orthorhombic MoCo5W2 in Cmmm; DFT (PBEsol) (remark: doubtful: the cell and its end members may not have kept one structure); mixing energy relative to WMo3 and WCo3 in the P2/m structure: -3.382 meV atom⁻¹